rev-vdW-DF2 gives an adsorbed platinum cluster of 3 atoms on single-layer WS₂ (lowest-energy isomer identified, without surface reaction) (remark: the same calculation in r2SCAN+rVV10 missed its lab check; the program warned about an electronic state) a binding energy per atom against free atoms (positive if bound) of 3.55 eV.

rev-vdW-DF2 gives an adsorbed platinum cluster of 6 atoms on single-layer MoS₂ (lowest-energy isomer identified, without surface reaction) (remark: the same calculation in r2SCAN+rVV10 missed its lab check; the program warned about an electronic state) a binding energy per atom against free atoms (positive if bound) of 4.11 eV.

rev-vdW-DF2 gives a 6-atom Sn cluster on bare α-Al2O3(0001) (lowest form found, unreacted with the surface) (remark: the same calculation in r2SCAN+rVV10 missed its lab check; the program warned about an electronic state) a binding energy per atom against free atoms (positive if bound) of 3.04 eV.

DFT (PBEsol) gives a 6-atom Nb cluster on bare TiN(100) (lowest form found, unreacted with the surface) (remark: the same calculation in r2SCAN+rVV10 missed its lab check; a larger cell may hold a lower, longer shape; the program warned about an electronic state) a binding energy per atom against free atoms (positive if bound) of 6.35 eV.

r2SCAN+rVV10 in VASP predicts that a 4-atom Pd cluster on a single sheet of h-BN (lowest-energy isomer identified, without surface reaction) (remark: this method missed its lab check) has a binding energy per atom against free atoms (positive if bound) of 2.33 eV.

DFT (PBEsol) gives Sn_6 cluster on α-cristobalite SiO₂(101) with 4.9 single silanols per nm² (lowest-energy isomer identified, without surface reaction) (remark: the same calculation in r2SCAN+rVV10 missed its lab check; the program warned about an electronic state) a binding energy per atom against free atoms (positive if bound) of 2.94 eV.

HSE06+D3(BJ)//r2SCAN+rVV10 gives a 6-atom Pt cluster on CH₃-terminated Si(111), with one CH₃ per top-layer Si atom (lowest-energy isomer identified, without surface reaction) (remark: the same calculation in r2SCAN+rVV10 missed its lab check; a larger cell may hold a lower, longer shape; rests on an intact structure that is metastable against reacting with the surface) a binding energy per atom against free atoms (positive if bound) of 3.11 eV and an energy to split into adsorbed clusters of 4 and 2 atoms of 3.14 eV.

DFT (PBEsol) predicts that a 2-atom Pt cluster on Ir(111) (lowest form found, unreacted with the surface) (remark: the same calculation in r2SCAN+rVV10 missed its lab check; the program warned about an electronic state) has a binding energy per atom against free atoms (positive if bound) of 5.58 eV.

DFT (PBEsol) gives Nb5/Ru(0001) (lowest-energy isomer identified, without surface reaction) (remark: the same calculation in r2SCAN+rVV10 missed its lab check; the program warned about an electronic state) a binding energy per atom against free atoms (positive if bound) of 7.53 eV.

DFT (PBEsol) gives Pt5/Ag(111) (lowest-energy isomer identified, without surface reaction) (remark: the same calculation in r2SCAN+rVV10 missed its lab check; a larger cell may hold a lower, longer shape; rests on an intact structure that is metastable against reacting with the surface; the program warned about an electronic state) a binding energy per atom against free atoms (positive if bound) of 5.12 eV.

DFT (PBEsol) gives Nb3/Cu(111) (lowest-energy isomer identified, without surface reaction) (remark: the same calculation in r2SCAN+rVV10 missed its lab check; the program warned about an electronic state) a binding energy per atom against free atoms (positive if bound) of 5.84 eV.

r2SCAN+rVV10 gives an adsorbed cobalt cluster of 2 atoms on clean monoclinic HfO₂(1̄11) (lowest-energy isomer identified, without surface reaction) (remark: this method missed its lab check) a binding energy per atom against free atoms (positive if bound) of 2.74 eV.